Computed values

- Na3VO4 (R3m): r2SCAN+rVV10 magnetic moment 0.00 μB per atom
- K₃Sc₃Ti₂O₁₀ (Cmcm): r2SCAN+rVV10 formation energy -3.23 eV per atom
- KAgTe (Pnma): r2SCAN+rVV10 density 5.36 g/cm³, energy above competing phases 12 meV/atom, cohesive energy 2.93 eV/atom
- Li₂WAl (P4/nmm): r2SCAN magnetic moment 0.00 μB per atom
- Li₄CrN₃ (C2/m): HSE06 computed least direct gap 2.02 eV
- C₂₀Sb₃O₂F₅ (P-1): r2SCAN+rVV10 shear modulus 61 GPa, Young's modulus 147 GPa
- Li₂CuN (Cmcm): HSE06 computed band gap 0.63 eV
- alpha-Ca(BH₄)₂ (Fddd): HSE06 formation energy -0.38 eV per atom
- Ba₂NiTcO₆ (P6₃mc): r2SCAN+U formation energy -2.29 eV per atom
- TlAgCdSe₂ (P3m1): r2SCAN+rVV10 computed least direct gap 0.62 eV
- K₂Lu₂GeSe₅ (R3m): r2SCAN+rVV10 density 5.60 g/cm³, energy above competing phases 33 meV/atom, cohesive energy 4.47 eV/atom
- SrZrBi (I4/mmm), no spin: r2SCAN shear modulus 27 GPa, Young's modulus 68 GPa
- Li₅Ge (P-3m1): r2SCAN formation energy -0.26 eV per atom
- RaCa2Bi2 (P-3m1): r2SCAN+rVV10 volume 41.7 Å³ per atom
- KMnO₂ (Cmc2₁): r2SCAN+U+rVV10 computed band gap 2.39 eV
- LiAlSiC₂ (P3m1): r2SCAN formation energy -0.10 eV per atom
- Mg₂VReO₆ (R3): r2SCAN largest atomic moment 1.14 μB, magnetisation 0.00 T, lead of parallel spins over the best other order -16 meV per magnetic atom
- Cs₃TlF₄ (I4/mmm): r2SCAN magnetic moment 0.00 μB per atom
- Co₃B (Pnma): r2SCAN density 8.43 g/cm³, energy above competing phases 36 meV/atom, cohesive energy 5.20 eV/atom, states at Fermi level 0.78 per eV per atom; vs experiment: density 8.131 g/cm³ (X-ray)
- Rb2CeF6 (Cmcm): r2SCAN+U formation energy -3.64 eV per atom
- PbSO4 (Cmcm): r2SCAN+rVV10 density 5.63 g/cm³, energy above competing phases 28 meV/atom, cohesive energy 4.54 eV/atom; vs experiment: PbSO4 (Pnma): cohesive energy 2390.4 kJ/mol (298.15 K, atomisation enthalpy at 298 K); PbSO4 (anglesite, Pnma): density 6.2 g/cm³ (given as specific gravity)
- NiRhO₃ (R-3): r2SCAN+U volume 10.1 Å³ per atom
- LaCrSe₃ (Pnma): r2SCAN+rVV10 magnetic moment 0.00 μB per atom
- NaLi2Bi (Fm-3m): HSEsol volume 20.4 Å³ per atom